First-principles data

Compound & Symmetry & Case & Functional & Remark & Result \\
\hline
gaseous SnMe3(NEt2) & - & name: (diethylamido)trimethyltin & ωB97X-D3(BJ) & - & q_Hirshfeld(Sn) 0.54 e; Hirshfeld partial charge on each Me ligand -0.12 e; total Hirshfeld charge of the N(C2H5)2 fragment -0.17 e \\
bare Pt(111) & - & MoCl5 adsorbed on a full inhibitor layer of aniline (bound by aniline → aniline*; 1.8 per nm²), less one molecule per cell,, 1.67 nm² cell & transition-state theory on rev-vdW-DF2//r2SCAN+rVV10 & not checked against measurements; with estimated vibrations & E_a(molecular desorption, 400 °C) in the Arrhenius rate law 2.88 eV; lg(k_des/s⁻¹), molecular desorption, T = 250 °C -9.6; lg(k_des/s⁻¹), molecular desorption, T = 400 °C -3.4; lg(k_des/s⁻¹), molecular desorption, T = 550 °C 0.5 \\
beta-Si3N4 & P63/m & C on N's site next to C on N's site, charge -1, spin 1/2, on the N site with 3 Si at a mean 1.73 Å and the N site with 3 Si at a mean 1.73 Å, about C3h symmetry, nucleus: N with 3 Si at 1.74 Å, 3.0 Å from the atom with the most spin, mean of 2 alike & HSE06 & this charge is never the stable one & isotropic ¹⁴N hfcc 3.41 MHz; dipolar hyperfine coupling T of ¹⁴N (A∥ = A_iso + 2T) 1.39 MHz; e²Qq/h (¹⁴N) -2.30 MHz; η 0.00; Voronoi spin population of the atom 0.027 electrons; s-projected spin magnetization within the atom's PAW sphere 0.001 electrons \\
amorphous HfO2 with 6.7 OH/nm² & - & reaction [C4H12NSi]* + Ru(tmm)(CO)3 → [C4H12NSi]Ru(tmm)(CO)2* + CO (Ru(tmm)(CO)3 = tricarbonyl(trimethylenemethane)ruthenium) at a full inhibitor layer of bis(dimethylamino)dimethylsilane (bound by SiMe2(NMe2)2 + H* → SiC4H12N* + C2H7N; 1.7 per nm²), 1.19 nm² supercell, gas pressure 10 Pa & transition-state theory on optB88-vdW//r2SCAN+rVV10 & not checked against measurements; an unconfirmed saddle; one patch of a glass that a learned potential made; with estimated vibrations & log10(k/s⁻¹) from the adsorbed state at 250 °C -5.7 \\
Au + Hg system (two neutral atoms in free space) & - & most stable electronic state found, E = 0 for the dissociated atoms & scalar-relativistic r2SCAN & not checked against measurements & E_int at R = 1.6 Å 28.66 eV; E_int at R = 1.8 Å 11.01 eV; E_int at R = 2 Å 3.508 eV; E_int at R = 2.2 Å 0.503 eV; E_int at R = 2.4 Å -0.543 eV; E_int at R = 2.6 Å -0.779 eV \\
an isolated pair of neutral K and Ge atoms & - & lowest electronic state found, classical scattering by the repulsive part of the potential, by centre-of-mass energy & scalar-relativistic CCSD(T) & not checked against measurements & diffusion cross-section Q⁽¹⁾ at E = 100 eV 3.84 Å²; diffusion cross-section Q⁽¹⁾ at E = 300 eV 2.19 Å²; diffusion cross-section Q⁽¹⁾ at E = 1000 eV 1.08 Å²; diffusion cross-section Q⁽¹⁾ at E = 3000 eV 0.531 Å² \\
a-Ga-Zn-O (cation ratio Ga:Zn = 1:5) & - & Zn atom (bonded to 4 O; 3.91 Å from the defect) at interstitial H (charge -1; as H on metal; nearest metals Zn at 1.6 Å, Zn at 1.8 Å, Zn at 2.6 Å, Ga at 2.9 Å and Zn at 3.2 Å) & HSE06 on r2SCAN geometries & such values missed their lab check; a learned potential made the glass; usually not the lowest form at this charge & QCC C_Q for Zn-67 16.6 MHz \\
nickel monoaluminide (NiAl) & No. 221 & ledge along [001] on the (110)-oriented surface, for the 10-coordinate Ni atom (2.98 Å bond cutoff), (210) vicinal model, 6.1 Å terrace width, non-reconstructed one-layer step, energetically preferred edge termination in PBEsol halfway between the chemical potential limits, 8-coordinate Al as its lowest-coordinated atom, aluminum surplus of 0.5 atoms per edge repeat referenced to crystal and terraces & GGA-PBEsol & - & atomic shift from the bulk-truncated position perpendicular to the vicinal plane (positive toward the vacuum) -0.14 angstrom; mean bond strain with respect to the bulk crystal -2.4 %; mean energy of the filled d states (E_F set to zero) -2.12 eV \\
In-Ga-Zn oxide (amorphous, 1:1:4 metal atomic ratio) & - & Zn atom (bonded to 5 O; 3.28 Å from the defect) at interstitial H (charge -1; as H on metal; nearest metals Zn at 1.7 Å, Zn at 1.8 Å, Zn at 2.2 Å, Zn at 2.7 Å and Zn at 2.9 Å) & r²SCAN & such values missed their lab check; a learned potential made the glass; usually not the lowest form at this charge & QCC C_Q for Zn-67 -18.9 MHz; quadrupole asymmetry parameter η 0.48 \\
wurtzite AlN containing 50 at.% scandium relative to total cations & - & (0001) film, 0% biaxial strain, one Al24Sc24N48 SQS, single-domain & r2SCAN+rVV10 & not checked against measurements & e33 3.94 C m⁻²; e31 -0.94 C m⁻²; e15 -0.12 C m⁻²; effective thin-film piezoelectric coefficient e31,f -5.43 C m⁻² \\
B/P co-doped amorphous silica (3 B and 2 P per 14 Si, Si28B6P4O75 supercell) & - & one Xe atom, closest guest–host pair Xe···O at 2.71 Å, in one cell's bottleneck, bounded by a ring of 5 Si, 2 B and 7 O and centred 2.01 Å from the nearest atom of the glass without the guest & r2SCAN+rVV10 & the glass is a bond-switching model; bonds of the glass change; counted from a lower form of the glass & diffusion jump length λ 4.3 angstrom; largest shift in position of a glass atom from before to after the hop 1.2 angstrom; single-jump E_a from the less stable side (coarser settings) 1.79 eV; diffusion barrier of that individual hop from its more stable site, with coarser settings 2.45 eV \\
IGZO (InGaZnO4) & No. 10 & gallium–vacancy defect pair (GaZn–VIn), Ga and Zn ordered in rows, charge -1, spin 1/2, on the In site with 6 O at a mean 2.19 Å, about Cs symmetry, nucleus: Ga with 5 O at 1.87 to 2.17 Å, 3.7 Å from the atom with the most spin, mean of 2 alike & HSE06 & - & ⁶⁹Ga quadrupolar coupling constant C_Q 9.75 MHz; η 0.35; Voronoi spin population of the atom -0.001 electrons \\